First-principles data

GGA-PBEsol predicts that ordered In₀.₂Al₀.₈As₀.₂Sb₀.₈ in I4̄ (pressure: 1 GPa) has a directionally averaged hole effective mass (harmonic mean) of 0.180 mₑ, a Hill shear modulus of 28.78 GPa, an E_VRH of 74.25 GPa, an elastic stiffness coefficient c11 of 91.13 GPa and an elastic stiffness coefficient c12 of 39.62 GPa.
GGA-PBEsol gives Pb₄GaVO₈ in Cmmm (pressure: 2 GPa) a directionally averaged hole effective mass (harmonic mean) of 0.407 mₑ.
EV93 predicts that Mg₂Hg₃ZnS₆ in P3m1 (pressure: 2 GPa) has a directionally averaged hole effective mass (harmonic mean) of 0.478 mₑ.
rSCAN predicts that MgPb3S4 in C2/m (-1% biaxial strain in the (001) plane) has a directionally averaged hole effective mass (harmonic mean) of 0.240 mₑ.
LAK gives Ca₃HfTiO₇ in I4mm (pressure: 16 GPa) a directionally averaged hole effective mass (harmonic mean) of 1.329 mₑ.
mBJ predicts that Mg3Zn2CdS3Se3 in Cm has a directionally averaged hole effective mass (harmonic mean) of 0.688 mₑ.
rVV10 gives C₂₂H₈S₆ in P1̄ (pressure: 0.5 GPa) (remark: doubtful: the cell isn't fully relaxed) a directionally averaged hole effective mass (harmonic mean) of 3.905 mₑ.
GGA-PBEsol gives Cs3K2AuSb2 in R-3m (remark: doubtful) a directionally averaged hole effective mass (harmonic mean) of 0.915 mₑ.
optB88-vdW predicts that Ca₃Mg₂Cu₂As₄ in P3̄m1 has a directionally averaged hole effective mass (harmonic mean) of 0.109 mₑ.
SCAN gives Ag2PtI3Br in Amm2 a directionally averaged hole effective mass (harmonic mean) of 0.992 mₑ.
r2SCAN+D3(BJ) gives C₁₃H₁₆Ru in P2₁2₁2₁ (pressure: 4 GPa) (remark: doubtful: the cell isn't fully relaxed) a directionally averaged hole effective mass (harmonic mean) of 6.715 mₑ.
optB86b-vdW predicts that C22H2F10O2Se3 in P-1 has a directionally averaged hole effective mass (harmonic mean) of 7.072 mₑ.
r²SCAN gives ScGa₃Al₃N₇ in Cm (-4.5% uniaxial deformation along [010]) a directionally averaged hole effective mass (harmonic mean) of 0.898 mₑ, an E_strain of 23.12 meV/atom and an applied uniaxial stress (σ > 0 for tension) of -14.67 GPa.
r²SCAN predicts that Na₄MgSi₂Se₆ in C2 (-3% uniaxial deformation along [100]) (remark: doubtful) has a directionally averaged hole effective mass (harmonic mean) of 1.341 mₑ.
HLE17 predicts that Na₂H₂Te in C2/c (remark: doubtful) has a directionally averaged hole effective mass (harmonic mean) of 1.502 mₑ.
GGA-PBEsol predicts that A-type lanthana (+1.5% shear, axes [11̄00] and [0001]) (remark: doubtful) has a directionally averaged hole effective mass (harmonic mean) of 1.526 mₑ.
r²SCAN gives GaB4As3PSb in P1 (at 12 GPa) a directionally averaged hole effective mass (harmonic mean) of 0.225 mₑ.
PBEsol+SOC predicts that Na₃LaCl₆ in R3 (remark: doubtful) has a directionally averaged hole effective mass (harmonic mean) of 4.819 mₑ.
GLLB-SC gives TlGaF₆ in R3̄ (biaxially strained by +3% in the (0001) plane) (remark: doubtful) a directionally averaged hole effective mass (harmonic mean) of 1.537 mₑ.
HSE03 gives C₁₀H₇F₂N₃O in P1̄ (pressure: 1 GPa) (remark: doubtful) a directionally averaged hole effective mass (harmonic mean) of 2.085 mₑ.
MS2 predicts that ZrMnRhGe in F4̄3m has a directionally averaged hole effective mass (harmonic mean) of 0.353 mₑ.
r²SCAN gives ordered Hf₀.₂₅Ti₀.₇₅O₂ in Cm (biaxially strained by +1% in the (001) plane) a directionally averaged hole effective mass (harmonic mean) of 2.843 mₑ, an E_strain of 1.957 meV/atom and an average in-plane stress (σxx + σyy)/2 (tensile > 0) of 2.844 GPa.
r²SCAN gives ordered Sn₀.₅Ge₀.₅Bi₂Se₄ in R3m a directionally averaged hole effective mass (harmonic mean) of 0.829 mₑ and a median optical transition energy E_med of 3.127 eV.
LDA predicts that BiSb₅S₂Te₇ in Cm (remark: doubtful: the gap is so narrow that the bands may be inverted) has a directionally averaged hole effective mass (harmonic mean) of 0.221 mₑ.